Calculations on In2GaS (Cmcm) with HSE06 yield a cell volume per atom of 22.6 Å³ per atom.